Simulation summary

spin-polarised G0W0@r2SCAN (with PBEsol+U's spin-orbit coupling added) predicts that FeNiNa2O4 [P-1] (start: r²SCAN) has a band gap by G0W0 from r2SCAN with spin-orbit coupling of 1.04 eV, a splitting of the conduction edge between the spins by G0W0 from r2SCAN with spin-orbit coupling of 0.00 eV and a margin from the conduction edge up to the lowest empty d level by G0W0 from r2SCAN with spin-orbit coupling of 0.00 eV.
r2SCAN gives CdMg2F6 [P-31m] a density of 4.16 g/cm³ and a cohesive energy of 4.45 eV/atom.
PBE gives GaNb7Ti2 [P4/mmm] a calculated band gap of 0.00 eV.
r2SCAN+rVV10 gives TlPO4 [I-4] a density of 5.79 g/cm³, an energy above competing phases of 105 meV/atom and a cohesive energy of 4.59 eV/atom.